Computed values

When TlHSe [P-1, #2] is calculated with rVV10, the volume is 26.3 Å³/atom.

We ran GGA-PBEsol on SiSn [P6_3mc, #186] and found that its volume is 26.9 Å³/atom.

We ran DFT-LDA on ZnZr3 [Pm-3n, #223] and found that its volume is 19.2 Å³/atom.

We ran GGA-PBEsol on Hg4CdTe5 [R3m, #160] and found that its volume is 34.4 Å³/atom.